Simulation summary

Pb_In (site 6 of 6) in ordered InP0.375As0.625 (space group Cm) (1 in 16) was studied in LDA (remark: doubtful: it includes the strain energy of another functional's geometry), where its substitutional energy equals 1.14 eV. GeIKO6 (space group P312) was studied in r²SCAN, where its theoretical maximum bandgap in the neighbourhood of the Fermi energy equals 3.464 eV and its theoretical electronic gap between occupied and empty levels equals 3.464 eV. Au8Ga3Sn2 (space group C2/m) was studied in r²SCAN, where its shortest interatomic contact equals 2.549 Å. The (001) surface of NbCuTe2 (space group P21/m) (6.9 Å film) was studied in r2SCAN+SOC, where its electron work function equals 4.28 eV. Within r²SCAN, Ti3NbCo4Cu2 (space group Amm2) is found to have a θD from elastic constants of 436.6 K. Si_Ga (next to 1 P and 3 Sb) in Ga4InP2Sb3 (space group Cm) (1 in 12) was studied in LDA, where its electronic density of states near the Fermi level (within about 0.4 eV) equals 0.183 states/eV per atom. Within LDA, a sheet of MgO8Sn7 (space group Amm2) (2 layers) (remark: doubtful) is found to have a VBM depth below vacuum of 4.46 eV. Bi3S6Sb (110) (space group Cmc2_1) (8.5 Å film) was studied in r2SCAN+D3(BJ), where its theoretical minimum vertical band gap equals 1.783 eV. Bi2CaZn2 (space group P-3m1) was studied in r2SCAN+SOC, where its theoretical electronic band gap equals 0.00 eV. Within r²SCAN, Nb_Sc in CoGaIrSc (space group F-43m) (1 in 8) is found to have an electronic density of states near the Fermi level (within about 0.4 eV) of 0.388 states/eV per atom, a spin polarization near the Fermi level of 19.97 %, a total spin moment ms of the cell of 3.448 μ_B and a maximum site-projected spin moment of 1.023 μ_B. Pt_Cu in Cu3MgNi2 (space group C2/m) (1 in 18) was studied in HSE06, where its substitutional energy equals -1.12 eV. Within MS1, Co2NiPt (100) (space group I4/mmm) (7.2 Å film) (remark: doubtful: it includes the strain energy of another functional's geometry) is found to have an E_surf of 2.05 J m⁻². Within vdW-DF3-opt1, the (101) surface of HfGeO4 (space group I41/a) (13.2 Å film) is found to have an electron affinity χ of 3.05 eV. Within PBEsol, the (0001) surface of NbGe2 (space group P6422) (6.8 Å film) is found to have an electron work function of 4.22 eV. Within HSE06, Se_O (3-fold site) in monoclinic yttrium orthoniobate (1 in 16) is found to have a length of lattice vector a of 7.233 Å, a cell parameter along the b axis of 11.31 Å, a c of 5.157 Å, a mean nearest-neighbor distance dNN of the dopant site of 2.465 Å and a lattice volume change on a per-atom basis of 6.578 %. Within PET-OMat-S (machine-learned potential), As_Sn (site 1 of 2) in CsMgRbSn (space group Amm2) (1 in 8) is found to have a substitutional energy of -0.65 eV. Within r²SCAN, vanadium substituting for Ti in NTi3 (space group R-3c) (1 in 24) is found to have a length of lattice vector a of 5.120 Å, a c of 14.45 Å, an average nearest-neighbor distance at the 2-coordinate dopant site of 2.006 Å and a lattice volume change on a per-atom basis of -0.743 %. Within r²SCAN, the (100) surface of SrIrGe3 (space group I4mm) (8.9 Å film) is found to have an average distance from each atom to its closest neighbor of 2.594 Å, a film thickness t from the outermost nuclear positions of 6.993 Å and a shortest interatomic contact of 2.388 Å. The (100) surface of PdAgF4 (space group C2/m) (10.7 Å film) was studied in r²SCAN, where its electron work function equals 6.52 eV. Within PBEsol, Cd_Cu in wurtzstannite CZGeS (1 in 8) (remark: doubtful) is found to have a theoretical maximum bandgap in the neighbourhood of the Fermi energy of 0.327 eV. When undoped Cu2ZnGeS4 (orthorhombic, Pmn21) is measured, the band gap is 2.04 eV. Ca_Mg (site 2 of 2) in CdMg6O8Zn (space group Cmmm) (1 in 12) was studied in M06-SX, where its theoretical maximum bandgap in the neighbourhood of the Fermi energy equals 4.049 eV and its theoretical electronic gap between occupied and empty levels equals 4.049 eV. The (110) surface of Ru2GeSi (space group Fm-3m) (8.4 Å film) was studied in HSE06, where its electron work function equals 4.85 eV. Within SevenNet-l3i5 (machine-learned potential), the (110) surface of TaMoN (space group P4/nmm) (4.3 Å film) is found to have an E_surf of 2.18 J m⁻². Si_Ga (2-fold site) in FeGa5 (space group I4/mcm) (1 in 20) was studied in WC, where its electronic density of states near the Fermi level (within about 0.4 eV) equals 0.604 states/eV per atom, its spin polarization near the Fermi level equals -11.04 % and its maximum site-projected spin moment equals 0.276 μ_B.